Computed values

## CdZn3Se4 [P-43m], (210) surface, ending in half a plane of Zn over Se, Zn (out of CdZn) and Se, from the bulk band edges
hybrid DFT (HSE06) results
electron affinity χ: 3.94 eV

## Sr3AlO4F(100) [I4/mcm], top layer Sr, then 2 O, from the bulk band edges
DFT (r2SCAN) results
remark: The ionisation energy lies outside the usual range, so it may be wrong; The electron affinity lies outside the usual range, so it may be wrong
electron affinity χ: -3.71 eV

## ordered CaZr0.5Ti0.5GeO5(110) [P-1], top layer O, then O, O, O and Ca2ZrTiGe2O2, from the bulk band edges
DFT (r2SCAN) results
electron affinity χ: 3.74 eV

## UP2S7(113) [Fddd], top layer half a plane of S, then S, half a plane of S and PS, from the bulk band edges
hybrid DFT (HSE06) results
electron affinity χ: 4.82 eV

## CaAgVO4(010) [Pnma], top layer O, then CaAgVO2, from the bulk band edges
DFT (r2SCAN) results
electron affinity χ: 3.83 eV

## Zn2Sn2AsP3 [C2], (100) surface, ending in half a plane of AsP over ZnSn, from the bulk band edges
hybrid DFT (HSE06) results
electron affinity χ: 4.08 eV

## CoCl2·H2O(010) [Pna2_1], top layer Cl, then Cl and Co, from the bulk band edges
hybrid DFT (HSE06) results
electron affinity χ: 4.16 eV

## Ba4P2O(001) [Cmce], top layer half a plane of Ba, then Ba, from the bulk band edges
hybrid DFT (HSE06) results
electron affinity χ: 0.53 eV

## AgBi2F12(100) [P-1], top layer F, then 2 F, from the bulk band edges
r²SCAN+rVV10 results
electron affinity χ: 8.67 eV

## FeMo2S4(20-1) [C2/c], top layer half a plane of S, then half a plane of S, Fe, Fe, Mo, Mo, 2 S, half a plane of S, 2 S, 2 S, Mo, Mo, Fe, Fe, Mo, Mo, 2 S, 2 S and 2 S, from the bulk band edges
hybrid DFT (HSE06) results
electron affinity χ: 3.93 eV

## Y2AgCuO4(10-10) [P-6m2], top layer AgO2, then 2 Y, from the bulk band edges
hybrid DFT (HSE06) results
electron affinity χ: 2.13 eV

## 2H-VS2(0001), top layer S, then V, from the bulk band edges
r²SCAN+rVV10 results
electron affinity χ: 5.87 eV

## Ga2GeO4(120) [Ama2], top layer half a plane of O, then O and Ga, from the bulk band edges
hybrid DFT (HSE06) results
electron affinity χ: 2.65 eV

## O3-KCrO2(10-14), top layer O, then KCr, from the bulk band edges
hybrid DFT (HSE06) results
electron affinity χ: -0.73 eV

## Sr2Zr7O16(0001) [R-3], top layer 3 O, then 3 Zr, from the bulk band edges
DFT (r2SCAN) results
electron affinity χ: 2.24 eV

## Ag2CdSnSe3S(11-2) [Cm], top layer Ag, then S, from the bulk band edges
r²SCAN+rVV10 results
electron affinity χ: 5.36 eV

## ordered Sb2Se1.5S1.5(011) [Pmc2_1], top layer S, then S, from the bulk band edges
hybrid DFT (HSE06) results
electron affinity χ: 4.74 eV

## Dy3GaS6 [Cmc21], (110) surface, ending in S over Dy, S and S, from the bulk band edges
hybrid DFT (HSE06) results
remark: 4f levels left out
electron affinity χ: 3.39 eV

## BaMgCoF6 [C2/c], (111) surface, ending in F over F and Co, from the bulk band edges
r²SCAN+U results
electron affinity χ: 2.19 eV

## ordered CuIn0.5Al0.5Te2(001) [I-42m], top layer half a plane of Cu, then 2 Te, from the bulk band edges
hybrid DFT (HSE06) results
electron affinity χ: 3.81 eV

## ordered SnSe1.5S0.5(-111) [P-1], top layer Se, then S, from the bulk band edges
r²SCAN+rVV10 results
electron affinity χ: 5.58 eV

## MgNiO3(010) [Pnma], top layer O, then Ni, from the bulk band edges
hybrid DFT (HSE06) results
electron affinity χ: 7.44 eV

## LaNiBi(111) [F-43m], top layer La, then Ni, from the bulk band edges
DFT (r2SCAN) results
electron affinity χ: 2.04 eV

## ZnInAlTe3Se [P1], (001) surface, ending in half a plane of In over 2 Te, from the bulk band edges
hybrid DFT (HSE06) results
electron affinity χ: 3.26 eV

## Y2NiAlO6(010) [P2_1/c], top layer O, then O and Y, from the bulk band edges
r²SCAN+U results
electron affinity χ: 5.52 eV

## BaMg2Sb2(001) [I4/mmm], top layer half a plane of Ba, then Sb, from the bulk band edges
r²SCAN+rVV10 results
electron affinity χ: 1.46 eV

## LiTbO2(011) [Pnma], top layer O, then Li, from the bulk band edges
DFT (r2SCAN) results
remark: 4f levels left out
electron affinity χ: 0.51 eV

## Na3POS3(110) [Cmc2_1], top layer NaS, then NaS and PO, from the bulk band edges
DFT (r2SCAN) results
electron affinity χ: 2.25 eV

## ZnSO4(110) [Cmcm], top layer half a plane of Zn, then O, from the bulk band edges
DFT (r2SCAN) results
electron affinity χ: 3.09 eV

## Mg2TeS [I-42d], (101) surface, ending in half a plane of Mg over Te, from the bulk band edges
r²SCAN+rVV10 results
electron affinity χ: 3.04 eV

## melilite-type Ca2ZnGe2O7(110), top layer Ca, then 2 O, from the bulk band edges
DFT (r2SCAN) results
electron affinity χ: 3.00 eV

## La6MoO12 [R-3], (21-34) surface, ending in 2 O over La6MoO8, from the bulk band edges
hybrid DFT (HSE06) results
electron affinity χ: 1.98 eV